Computed values

formula  symmetry  case  theory  shortest F–Nb bond length, q = 0 [Å]  F dopant offset from the lattice site at q = 0 [Å]
B-Nb2O5  C2/c  F on O's site, on the 8f site with 2 Nb neighbours at a mean 1.94 Å  DFT-r2SCAN  2.06  0.09